Calculated properties

FePtNi2 (space group I-4m2)
functional: PBEsol
near-Fermi-level density of states (DOS, window half-width ≈ 0.2 eV): 1.004 states/eV per atom
mean Fermi velocity ⟨v_F⟩: 2.506 10⁵ m/s
degree of spin polarisation around E_F: -53.76 %
largest on-site spin moment: 2.911 μB

BiSc3Te2(110) surface (space group I4/mmm, #139), 5.8 Å thick
functional: LDA
near-Fermi-level density of states (DOS, window half-width ≈ 0.2 eV): 0.803 states/eV per atom

Sc3SiTe2(010) surface (space group C2/m, #12), 12.0 Å thick
functional: LDA
near-Fermi-level density of states (DOS, window half-width ≈ 0.2 eV): 0.630 states/eV per atom

Ir2FeMg (space group Fm-3m, #225)
functional: rVV10
near-Fermi-level density of states (DOS, window half-width ≈ 0.2 eV): 0.506 states/eV per atom
mean Fermi velocity ⟨v_F⟩: 4.017 10⁵ m/s
degree of spin polarisation around E_F: 73.21 %
Hill shear modulus: 89.02 GPa
Young's modulus (Voigt–Reuss–Hill average): 230.5 GPa
elastic tensor component C11: 264.7 GPa

Al3RhIr2Hf3 (space group P-62m, #189)
functional: MS-PBEl
near-Fermi-level density of states (DOS, window half-width ≈ 0.2 eV): 0.470 states/eV per atom

CuNiLaSi2(100) surface (space group I-4m2, #119), 4.1 Å thick
functional: PBEsol
remark: doubtful
near-Fermi-level density of states (DOS, window half-width ≈ 0.2 eV): 0.681 states/eV per atom

In2AlSb3 (space group Cmc21), (100) surface, 8.9 Å film
functional: LDA
near-Fermi-level density of states (DOS, window half-width ≈ 0.2 eV): 0.437 states/eV per atom

Ca2Pd2Cu, (100) film, about 7 Å thick (on the ordered crystal's own axes), with Mg for the outermost Ca
functional: HSE06
near-Fermi-level density of states (DOS, window half-width ≈ 0.2 eV): 0.326 states/eV per atom

Y3Te2Se(110) surface (space group I4/mmm, #139), 8.9 Å thick
functional: r2SCAN+SOC
near-Fermi-level density of states (DOS, window half-width ≈ 0.2 eV): 0.524 states/eV per atom

VZr2Hf2Se10 (space group C2/m, #12), 2D sheet, layer count 1
functional: SOGGA
near-Fermi-level density of states (DOS, window half-width ≈ 0.2 eV): 0.386 states/eV per atom
degree of spin polarisation around E_F: 85.88 %
largest on-site spin moment: 1.199 μB

Zn3NiPt(010) surface (space group C2/c, #15), 13.6 Å thick
functional: LDA
near-Fermi-level density of states (DOS, window half-width ≈ 0.2 eV): 0.310 states/eV per atom

LiYCu2P2 (space group P-3m1), (10-10) surface, 13.6 Å film
functional: r2SCAN+rVV10
near-Fermi-level density of states (DOS, window half-width ≈ 0.2 eV): 0.091 states/eV per atom

AuPtTi(110) surface (space group I4mm, #107), 11.8 Å thick
functional: rVV10
near-Fermi-level density of states (DOS, window half-width ≈ 0.2 eV): 0.578 states/eV per atom

InPd2Y2(100) surface (space group P4/mbm, #127), 11.5 Å thick
functional: MS-B86bl
remark: doubtful
near-Fermi-level density of states (DOS, window half-width ≈ 0.2 eV): 0.591 states/eV per atom

ScZnIn (space group P63mc)
functional: r2SCAN
near-Fermi-level density of states (DOS, window half-width ≈ 0.2 eV): 0.213 states/eV per atom

In3B2PAs4 (space group Imm2, #44)
functional: PBEsol
near-Fermi-level density of states (DOS, window half-width ≈ 0.2 eV): 0.083 states/eV per atom
Hill shear modulus: 33.77 GPa
Young's modulus (Voigt–Reuss–Hill average): 88.47 GPa
Poisson's ratio (Voigt–Reuss–Hill average): 0.310
calculated Vickers hardness (empirical relation): 5.100 GPa
v_L (polycrystal): 4.719 km s⁻¹

SnCuPdSc(110) surface (space group F-43m, #216), 9.1 Å thick
functional: MVS
near-Fermi-level density of states (DOS, window half-width ≈ 0.2 eV): 0.440 states/eV per atom

GaCu2LaGe(100) surface (space group P4/nmm, #129), 6.3 Å thick
functional: r2SCAN+SOC
remark: doubtful
near-Fermi-level density of states (DOS, window half-width ≈ 0.2 eV): 0.571 states/eV per atom

Ir2BiO6 (space group P-31m), (11-20) surface, 10.6 Å film
functional: PBEsol
remark: not the ground state
near-Fermi-level density of states (DOS, window half-width ≈ 0.2 eV): 0.767 states/eV per atom
degree of spin polarisation around E_F: -0.59 %
largest on-site spin moment: 0.170 μB

Al5Cu, (110) surface slab, thickness ≈ 9 Å, indexed as {111} in the underlying cubic cell, Mg substituted for the outermost Al
functional: PBEsol
near-Fermi-level density of states (DOS, window half-width ≈ 0.2 eV): 0.439 states/eV per atom

Ni7In3 (space group C2/m), (010) surface, 5.7 Å film
functional: BLYP
near-Fermi-level density of states (DOS, window half-width ≈ 0.2 eV): 1.117 states/eV per atom

YScGa, (100) film, about 8 Å thick (on the ordered crystal's own axes), with Cd for the outermost Ga
functional: HSEsol
near-Fermi-level density of states (DOS, window half-width ≈ 0.2 eV): 0.961 states/eV per atom

Pd8Al2Sb (space group C2/m), (100) surface, 13.2 Å film
functional: r2SCAN
near-Fermi-level density of states (DOS, window half-width ≈ 0.2 eV): 0.372 states/eV per atom

HfZrCN (space group I-4m2)
functional: r2SCAN+SOC
near-Fermi-level density of states (DOS, window half-width ≈ 0.2 eV): 0.220 states/eV per atom